Simulation summary

Crystal & Space group & Functional & Result \\
\hline
Hf$_{2}$NbAg & #123 & r2SCAN & mean Bader basin volume (Hf) 17.3 Å³; mean Bader basin volume (Nb) 21.1 Å³; mean Bader basin volume (Ag) 23.3 Å³ \\
Mg$_{5}$Pt$_{2}$Bi$_{2}$ & #64 & r2SCAN & nearest neighbours (Mg–Pt) 2.67 Å; nearest neighbours (Mg–Bi) 3.11 Å \\
Na$_{2}$LaAcSe$_{4}$ & #10 & r²SCAN with spin–orbit coupling & valence spin splitting 0.00 meV; valence spin splitting coefficient α 0.00 eV Å; conduction spin splitting 0.00 meV; conduction spin splitting coefficient α 0.00 eV Å \\
YbFeB4 & Pbam & r2SCAN & bulk modulus 195 GPa \\